HSE06 on r2SCAN geometries gives a Ga atom (bonded to 4 O; 2.84 Å from the defect) at interstitial H (charge +1; as a hydroxyl; nearest metals Ga at 2.3 Å, Ga at 2.7 Å, In at 2.7 Å, Ga at 2.8 Å and Ga at 2.9 Å) in amorphous In-Ga oxide (In:Ga = 1:2) (remark: such values missed their lab check; a learned potential made the glass; includes a lasting rearrangement of the glass) a C_Q(⁷¹Ga) of 23.7 MHz.
r2SCAN+rVV10 gives the band of the Ti-Cl stretch of Cl bonded to Mo and Ti (one mode per cell) at the reacting site after the step TiCl3* → TiCl2* + Cl* (earlier: TiCl4 dissociates at its bond to Cl) on pristine Mo(110) slab (lateral cell size 1.1 nm²) (remark: the product may have lower forms) an average bond length for the stretching mode of 2.318 Å, a Cartesian interatomic force constant along the bond of 7.8 eV/Å² and a contribution of the assigned motion to the band of 67 %.
r2SCAN on HSE06 geometries gives a Ca-on-Al substitution next to a Ga-on-Al substitution (CaAl–GaAl) in wurtzite aluminum nitride (P63mc, No. 186) (charge +1, spin 1, about C1 symmetry, nucleus: Ca with 5 N at 2.16 to 2.86 Å, part of the defect, 2.22 Å from the atom with the most spin) (remark: the isotropic part lacks core polarization) an isotropic ⁴³Ca hyperfine coupling a of -11.5 MHz and an anisotropic ⁴³Ca hyperfine constant b (A∥ = a + 2b) of 3.51 MHz.
optB88-vdW//rev-vdW-DF2 gives the reaction Ru(dmbd)(CO)3* + O* → Ru(CH3C(CH)C(CH2)CH3)(CO)3* + OH* on Ru(10-15) precovered with 5.9 O per nm² (1.69 nm² cell, dmbd: 2,3-dimethylbutadiene) (remark: the same calculation in rev-vdW-DF2 missed its lab check on clean surfaces' barriers; the layer rearranges into a higher form than its reference, and a lower one may exist; the search may have missed a lower arrangement of the layer; the clean surface was searched harder than the layer; only an estimate, as no saddle converged; it binds differently on the clean surface; the clean surface's cell may differ in width) a change in apparent activation energy relative to the clean surface, both measured from the gas phase of 2.56 eV.
optB86b-vdW on r2SCAN geometries predicts that vacancy-mediated migration of Zr in dimolybdenum carbide (Pbcn, No. 60) (replacing molybdenum, paired with a molybdenum vacancy, with a < c < b) (remark: the same calculation in r2SCAN missed its lab check) has an activation energy of diffusion at a fixed vacancy concentration of 2.54 eV.
r2SCAN-D4//ωB97X-D3(BJ) predicts that the gas-phase protolysis MoI4 + (CH3)2NNH2 → Mo(CH3N(CH3)NH)I3 + HI (remark: the same calculation in ωB97M-V missed its lab check on activation energies) has an enthalpic barrier at 298 K from infinitely separated reactants along the triplet reaction path of -1.8 kJ/mol.
HSE06 gives an Y-on-Zr substitution next to an Y-on-Zr substitution (YZr–YZr) in zircon (ZrSiO4) (most favourable atomic arrangement for each defect charge) (remark: not checked against measurements) a relaxation volume at charge -1, Fermi level at the top of the valence band of 17.7 Å^3 and a ΔV_rel (q = -1, E_F = E_C) of 13.3 Å^3.
r2SCAN+rVV10 predicts that the reaction Si-H + HCl → Si-Cl + H2 of one molecule with one Si-H bond in silicon-rich hydrogenated amorphous silicon nitride (SiN:H) with 13% H (modelled as Si52N56H16) (at one 1.48 Å bond picked for a low transition state, with the attacked Si bonded to 1 H and 3 N, and the leaving H to 1 Si, in the product) (remark: the glass is a bond-switching model) has a Si(attacked)–Cl(molecule) distance of 2.07 Å.
r²SCAN gives the recoil ejection of SiH from the surface of clean Si(100)-p(2×2) buckled-dimer surface after addition of 0.8 HBr per nm² (center-of-mass impulse on SiH along the outward normal, with its Si atom 2.02 Å below the highest atom and 3 Si-Si bonds to the substrate, cell area 1.18 nm², T = 0 K) (remark: Bader's method divides the host's own bonds unreliably) a Bader charge on the kicked Si atom before the kick of 0.76 e and an average net atomic charge (Bader) per Si atom bonded to it before the recoil is applied of 0.14 e.
r2SCAN on HSE06 geometries predicts that a vanadium-on-Si substitution next to a vacant C site in 4H-silicon carbide (4H polytype, charge +1, spin 1, on the hexagonal site of C and the hexagonal site of Si, about C3v symmetry) has a total carbon spin population of 0.10 electrons, a total silicon spin population of 0.28 electrons and a total vanadium spin population of 1.62 electrons.
HSE06 gives Au on Hf's site in HfZrO4 (Pc) (polar orthorhombic phase, Hf and Zr in alternate (001) planes, charge 0, spin 1/2, about C1 symmetry, nucleus: O with 2 Zr at 2.06 to 2.13 Å and 1 Au at 2.20 Å, with the most spin) an a_iso(¹⁷O) of -69.7 MHz, an anisotropic ¹⁷O hyperfine coupling constant b (A∥ = a + 2b) of -73.9 MHz, a C_Q(¹⁷O) of -9.31 MHz, a η of 0.32, a spin density integrated over the atom's Voronoi cell of 0.448 electrons and a N_s↑ − N_s↓ in the atom's PAW sphere of 0.012 electrons.
PBE0-D3(BJ)//ωB97X-D3(BJ) predicts that gaseous Ru(CH3CH(CH3)O)F4 has a ΔE(doublet − quartet) of 43.1 kJ/mol.
r2SCAN+rVV10 gives a Cl atom (in Cl2MoO; bonded to Mo, and to Cu of the surface; one of 2 alike) of the adsorbed product of the step MoO2Cl2 → MoOCl2* + O* on pristine copper (111) substrate (at a coverage of 1.14/nm²) (remark: not fully relaxed in its magnetic state; the product may have lower forms) a length of the Cl–Mo bond of 2.32 Å, an interatomic distance of the Cl-Cu bond (adsorbate to substrate) of 2.46 Å and a z coordinate relative to the highest non-hydrogen atom of the slab without adsorbate of 2.6 Å.
r²SCAN gives an H interstitial near where SiO2 meets the (1-100) face of GaN (2.1 Å into the amorphous SiO2 from interface 1, bonded to 1 O at charge +1, bonded to 1 Ga at charge -1, Fermi level at the VBM of GaN, against H2 molecules) (remark: one site in one model; not checked against measurements) a ΔE_f, charge state +1 of -1.74 eV.
HSE06 gives a Si atom (bonded to 1 F at 1.58 Å, 2 O at 1.64 to 1.66 Å and 1 N at 1.76 Å; bonded to the added F; 2.4 Å into the amorphous Si4O5N2 from the interface) at an O vacancy with added F (charge -1; 2.1 Å into the amorphous Si4O5N2 from the interface) in a stack of Si4O5N2 layer on the (001) surface of silicon (remark: one small model of the interface) a ground-state intrinsic atomic orbital (IAO) charge on the silicon atom of 1.79 e.
optB88-vdW on rev-vdW-DF2 geometries gives an ordered monolayer of the amine C18H39N (R-NH2 → RNH2*, R = octadecyl) on bare RuO2(110) (2.55 molecules per nm², 1 per cell) (remark: not checked against measurements; r2SCAN+rVV10's magnetism here may be an artefact; noisy by about 0.05 eV) a bare-substrate work function of 5.75 eV.
DD-RSH-CAM predicts that interstitial W in BiSbTe3 (P2/m) (an ordered alloy) (remark: an unsure finite-size correction; a lower state may be missing; spin-orbit coupling matters here, and is left out; less sure for a partly filled d or f shell; this method missed its lab check) has a transition level ε(3+/2+) measured from the VBM of 0.33 eV, a transition level ε(3+/2+) measured down from the CBM of 0.14 eV, a transition level ε(2+/0) measured from the VBM of 0.38 eV and a transition level ε(2+/0) measured down from the CBM of 0.09 eV.
r2SCAN-D4/SMD//B3LYP-D4 gives the aqueous cleavage of the Si-O bond of Si(OH)3-OSO2OH (a cluster model of SiO2 in sulfuric acid) by OH⁻ with N(CH3)4⁺ (3 additional explicit water molecules, 1 M preassociated etchant, associative pathway) (remark: this method missed its lab check; the change with temperature is unreliable; rough, as its top isn't a saddle) a log10 k (Eyring, per bond, k in s⁻¹, 80 °C, 1 M preassociated etchant) of 6.3.
HSE06 ΔSCF on r2SCAN+rVV10 geometries predicts that an N atom (in C8H24HfN4; bonded to 2 C and Hf; one of 3 alike) of reacted Hf(NMe2)4 (turned into C8H24ClHfN4 (with Cl from the slab, on Si)) on Si0.5Ge0.5(100)-(2×1):Cl with one Cl per dimer atom (at a coverage of 0.82/nm²) (remark: its lab check passed, but had no case like this; one random arrangement of the alloy; other products may be lower) has a N 1s binding energy (referenced to the vacuum level of the adsorbate-free surface, calibrated to one measured line) of 402.80 eV.
LAK on r2SCAN geometries predicts that an In atom (with a share of the trapped electrons; neighbours O at 2.08, 2.11, 2.14 and 2.30 Å; nearest metal In at 2.86 Å; 1.54 Å from the defect) at an O vacancy (charge 0; the missing O was bonded to 4 In; nearest metals In at 1.5 Å, In at 1.9 Å, In at 2.4 Å, In at 2.6 Å and In at 3.7 Å) in amorphous In-Ga-Zn oxide (In:Ga:Zn = 10:1:1) (remark: such values missed their lab check, which had only other elements; a learned potential made the glass; includes a lasting rearrangement of the glass) has a C_Q (e²qQ/h) of ¹¹⁵In of -101 MHz and a quadrupole asymmetry parameter η of 0.43.
r²SCAN predicts that a near-interfacial (V_In + 2 H) defect in the a-Al2O3/bixbyite In2O3(001) heterostructure (site in bixbyite In2O3, depth 3.7 Å, origin at interface 1) (remark: one site in one model; not checked against measurements) has a binding energy (positive if bound) relative to 2 separate atoms of interstitial H 7.3 Å into the bixbyite In2O3 (Fermi level at the VBM of bixbyite In2O3) of 1.36 eV, a binding energy (positive if bound) relative to 2 separate atoms of interstitial H 7.3 Å into the bixbyite In2O3 (Fermi level at mid-gap of bixbyite In2O3) of 3.31 eV and a binding energy (positive if bound) relative to 2 separate atoms of interstitial H 7.3 Å into the bixbyite In2O3 (Fermi level at the CBM of bixbyite In2O3) of 3.94 eV.
PBEsol on r2SCAN geometries gives V on Si's site in TiSi2 (Cmcm) (the lowest of the inequivalent sites, rich limits set by the pure elements or spontaneous vacancies, ignoring other compounds) (remark: not checked against measurements) a solution energy of V under Ti-rich conditions, relative to bulk V of -0.16 eV and a solution energy of V under Si-rich conditions, relative to bulk V of 0.84 eV.
r²SCAN predicts that Ta on Zr's site next to Y on Zr's site in monoclinic ZrO2 (P21/c) (charge 0) (remark: such values missed their lab check) has an initial-state O 1s core-level binding energy shift relative to the pristine crystal for an atom 4.2 Å from the defect center of -0.14 eV.
r2SCAN+rVV10 predicts that the band of the rock of CH3 bonded to C (mixed with the C-C stretch of CH2 bonded to C and Si; wag of CH2 bonded to C and Si; one mode per cell) at the reacting site after the step O-H* + O-Si(nPr)Cl2* → (O)2Si(nPr)Cl* + HCl (earlier: Si(nPr)Cl3 binds at O-H and loses Cl as HCl) on amorphous SiO2 surface with 4.1 OH groups per nm² (lateral cell size 1.5 nm²) (remark: one small patch, and a learned potential made the glass; the product may have lower forms) has a contribution of the assigned motion to the band of 37 %.